Relaxed structures from a DFT study of the aqueous cleavage of the Si-O bond of Si(OSiH3)(OH)2-OSiH3 (a cluster model of SiO2) by water; 6 further explicit waters

They can include metastable forms and fragments. Learned potentials proposed many of the starting structures.

The reactants' complex (22 H, 11 O and 3 Si atoms, singlet), relaxed in B3LYP-D4 in a continuum of water:
36
pbc="F F F"
O 1.541 -0.875 0.606
Si 1.486 0.732 0.343
O 0.391 1.166 -0.787
O 1.079 1.518 1.703
Si 0.366 2.793 2.461
O 2.99 1.138 -0.115
Si 4 2.269 -0.757
O -2.588 -0.851 -1.937
O -0.011 -0.366 -2.905
O -0.616 -2.071 1.611
O -1.493 -3.04 -0.757
O -2.419 -0.11 2.305
O 1.128 -2.589 -1.664
O -2.337 1.152 -0.144
H 0.758 -1.314 1.043
H 0.293 0.616 -1.623
H -0.323 3.655 1.472
H -0.616 2.272 3.441
H 1.407 3.575 3.168
H 4.05 3.458 0.128
H 3.519 2.672 -2.1
H 5.347 1.666 -0.865
H -2.61 -0.108 -1.272
H -3.444 -0.84 -2.39
H -0.962 -0.548 -2.732
H 0.445 -1.188 -2.602
H -0.457 -2.783 2.249
H -0.987 -2.508 0.798
H -2.058 -3.826 -0.803
H -1.994 -2.309 -1.202
H -2.046 0.421 3.025
H -1.759 -0.826 2.144
H 1.437 -2.055 -0.904
H 0.243 -2.903 -1.378
H -2.382 0.747 0.756
H -1.377 1.262 -0.317

The products' complex (22 H, 11 O and 3 Si atoms, singlet), relaxed in B3LYP-D4 in a continuum of water:
36
pbc="F F F"
O 0.402 1.5 -0.217
Si -0.563 0.969 0.989
O -1.143 -0.535 0.784
O 0.276 0.971 2.376
Si 0.56 0.303 3.856
O 2.653 0.104 -0.355
Si 3.566 -0.136 1.007
O -3.3 1.642 -1.418
O -0.785 1.67 -2.741
O 0.443 -2.8 0.822
O -1.859 1.983 1.027
O -0.521 -1.013 -3.059
O 1.602 -1.964 -1.55
O -2.656 -1.07 -1.286
H 1.284 1.046 -0.312
H -1.737 -0.753 -0.003
H 1.915 0.711 4.288
H 0.478 -1.174 3.769
H -0.448 0.802 4.822
H 4.891 -0.709 0.663
H 3.738 1.19 1.64
H 2.879 -1.058 1.948
H -4.14 2.111 -1.534
H -1.721 1.742 -2.457
H -0.576 -0.019 -3.06
H -0.293 1.702 -1.891
H 1.123 -2.698 1.506
H -0.121 -1.997 0.91
H -2.973 1.884 -0.526
H -1.701 2.933 1.141
H -0.581 -1.286 -3.987
H 0.858 -1.638 -2.111
H 1.174 -2.366 -0.756
H 2.293 -0.702 -0.854
H -3.041 -0.178 -1.438
H -1.976 -1.168 -1.992

An intermediate (22 H, 11 O and 3 Si atoms, singlet), relaxed in B3LYP-D4 in a continuum of water:
36
pbc="F F F"
O 0.769 1.449 0.169
Si 0.411 0.039 1.039
O -0.081 -1.457 0.404
O 0.611 0.101 2.702
Si -0.202 0.757 3.964
O 2.125 -0.48 0.837
Si 3.282 -0.711 1.971
O -2.71 1.555 -0.954
O -0.317 1.955 -2.253
O -3.694 -0.643 -2.206
O -1.265 0.57 1.06
O 0.422 -0.335 -3.095
O 2.631 -0.754 -1.803
O -1.262 -1.871 -2.005
H 1.721 1.533 0.012
H 0.665 -2.067 0.302
H 0.623 0.547 5.179
H -1.52 0.103 4.167
H -0.416 2.214 3.775
H 4.521 -1.119 1.255
H 3.589 0.524 2.739
H 2.938 -1.791 2.932
H -3.255 2.285 -0.625
H -1.271 1.907 -2.011
H 0.11 0.614 -2.817
H 0.116 1.87 -1.364
H -3.452 0.187 -1.723
H -4.391 -1.054 -1.672
H -2.171 1.232 -0.173
H -1.864 -0.112 1.396
H -0.291 -0.988 -2.698
H 1.295 -0.514 -2.594
H 2.976 -1.647 -1.958
H 2.491 -0.689 -0.82
H -0.964 -1.737 -1.07
H -2.169 -1.475 -2.063

An intermediate (22 H, 11 O and 3 Si atoms, singlet), relaxed in B3LYP-D4 in a continuum of water:
36
pbc="F F F"
O 0.251 2.117 -0.265
Si -0.24 0.876 0.739
O -0.923 -0.517 0.119
O 0.353 0.857 2.286
Si -0.221 1.023 3.821
O 1.457 -0.005 0.312
Si 2.622 -0.444 1.441
O -3.629 1.489 -0.951
O -1.431 2.142 -2.537
O -0.065 -3.088 0.537
O -1.773 1.586 1.073
O -0.47 -0.234 -3.457
O 1.762 -0.811 -2.029
O 1.788 -3.458 -1.429
H 1.165 2.066 -0.58
H -1.891 -0.508 0.095
H 0.91 0.756 4.738
H -1.311 0.051 4.079
H -0.727 2.399 4.047
H 3.672 -1.123 0.645
H 3.194 0.75 2.095
H 2.077 -1.391 2.436
H -4.303 2.173 -0.825
H -2.289 1.952 -2.092
H -0.845 0.641 -3.169
H -0.81 2.26 -1.787
H 0.299 -3.135 1.433
H -0.354 -2.15 0.424
H -3.042 1.55 -0.157
H -1.749 2.518 1.334
H -0.306 -0.14 -4.408
H 0.953 -0.6 -2.567
H 1.775 -1.799 -1.929
H 1.578 -0.336 -0.689
H 1.115 -3.397 -0.703
H 1.408 -4.068 -2.079
